| Compound | Space group | System | Method | Result |
|---|---|---|---|---|
| Sc-Mn-Al-Sn compound Sc₄Mn₂Al₂Sn₃ | Ibam | - | PBE | net magnetic moment μ 0.00 μB/atom |
| InCuSnBi | P3m1 | - | r2SCAN | ρ 8.364 g/cc; mean nearest-neighbour distance 2.776 angstrom; lattice parameter a 4.495 angstrom; length of lattice vector c 5.742 angstrom; average of the 8 shortest interatomic distances from the In site 3.082 angstrom |
| Hf₂Zr₅N₇ (hafnium zirconium nitride) | R3̄m | -0.75% biaxial strain in the (0001) plane | SevenNet-0 (machine-learned potential) | energy relative to the unstrained structure 1.425 meV/atom; average in-plane stress (tensile positive) -2.522 GPa |
| O₈SiSnZr₂ | Cmm2 | - | PBE | hole effective mass (harmonic mean over directions) 2.083 m0 |
| Ba₄PbSn₅O₁₅ (barium lead tin oxide) | P4/mmm | - | MACE-MPA-0 (machine-learned potential) | bulk modulus K 135 GPa |
| AgBiO₂ (silver bismuth oxide) | Pmc2₁ | - | HSE06@PBE | theoretical energy gap 1.62 eV |
| Mn-Co-Al compound MnCoAl₂ | P4/mmm | +2.4% biaxial strain in the (110) plane, other dimensions held | PBEsol | D(E) averaged from about 0.2 eV below to about 0.2 eV above EF 0.716 states/eV per atom; average vF 2.685 10⁵ m/s; DOS spin polarization near EF -67.73 %; max. atomic spin moment ms 1.704 μ_B; energy relative to the unstrained structure 16.03 meV/atom; average in-plane stress (tensile positive) 8.198 GPa |
| SnPtS2Se2 | Pm | at 4 GPa | PBE+D3(BJ) | lattice parameter a 4.972 angstrom; lattice parameter b 3.705 angstrom; length of lattice vector c 6.381 angstrom; ρ 7.570 g/cc; mean nearest-neighbour distance 2.470 angstrom; shortest S–neighbor distance in the first coordination shell 2.422 angstrom |